First-principles data

HfZnGe [P4/nmm] | DFT (r2SCAN) | absorption cross section per particle volume (C_abs/V) for a small sphere immersed in water, 400 to 700 nm: 10 μm²/μm³ | absorption cross section per particle volume (C_abs/V) for a small sphere immersed in water, 700 to 1350 nm: 5.2 μm²/μm³
Ca4ScTe5 [I4/mmm] | r2SCAN+rVV10 | absorption cross section per particle volume (C_abs/V) for a small sphere immersed in water, 400 to 700 nm: 3.0 μm²/μm³ | absorption cross section per particle volume (C_abs/V) for a small sphere immersed in water, 700 to 1350 nm: 4.9 μm²/μm³
Y3GeOS [P2_1/m] | DFT (r2SCAN) | absorption cross section per particle volume (C_abs/V) for a small sphere immersed in water, 400 to 700 nm: 19 μm²/μm³ | absorption cross section per particle volume (C_abs/V) for a small sphere immersed in water, 700 to 1350 nm: 8.7 μm²/μm³
Cu8Zn [I4/mmm] | DFT (r2SCAN) | absorption cross section per particle volume (C_abs/V) for a small sphere immersed in water, 400 to 700 nm: 29 μm²/μm³ | absorption cross section per particle volume (C_abs/V) for a small sphere immersed in water, 700 to 1350 nm: 0.69 μm²/μm³